First-principles data

Calculations on BiInO3 in C2/c with DFT-r2SCAN yield a shear modulus of 45 GPa and a Young's modulus of 114 GPa.
Calculations on rhombohedral BaNiAlSi₂ in R3̄m with DFT-r2SCAN yield a calculated band gap of 0.00 eV.